DFT results

harmonic transition-state theory on r²SCAN+rVV10//rev-vdW-DF2 predicts that the reaction SiClI2* → SiClI* + I* on Mo/Si-terminated tetragonal MoSi2(110) (remark: the same calculation in rev-vdW-DF2 missed its lab check on barriers; further bonds break past the saddle) has a log10 k_b (s⁻¹ per site, unit coverages) at 300 °C of 10.9.
BEEF-vdW on rev-vdW-DF2 geometries gives an ordered monolayer of the phosphonic acid C6H2F5O3P (R-PO(OH)2 → RPO3H* + ½ H2, R = pentafluorophenyl) on pristine Rh(111) (remark: not checked against measurements; a small difference, which magnifies errors) a grafting energy per additional molecule between grafting densities of 2.68 and 3.22 nm⁻² (negative = favourable) of -1.7 eV and a grafting energy per additional molecule between grafting densities of 3.22 and 4.02 nm⁻² (negative = favourable) of -2.1 eV.